DFT results

According to r²SCAN+rVV10, RbFeSeS (No. 12) has a largest local spin moment inside an integration sphere of 3.23 μB.
At the DFT-r2SCAN level, Cr2Pd9Sb (No. 123) shows a largest local spin moment inside an integration sphere of 3.43 μB.